According to DFT (r2SCAN), Cu1 Ge1 P3 Si1 (Cm, #8) has a ρ_calc of 3.85 g/cm^3, a ΔE vs. competing phases of 7 meV per atom and an atomization energy per atom of 3.97 eV per atom. At the DFT (r2SCAN) level, the (116) surface of Pd7GaAs2 (I4/mmm) shows a surface energy of 1.09 J/m². According to DFT (r2SCAN), In1 Pt4 Sc1 (Amm2, #38) has a ΔH_f of -0.89 eV per atom. According to HSE06, as a correction to r2SCAN+rVV10, the F1 H1 Hg1 S1 (100) surface (P21/m, #11) has a HSE06 E_vac − E_VBM at the most stable surface of 7.07 eV and a HSE06 electron affinity of 3.26 eV.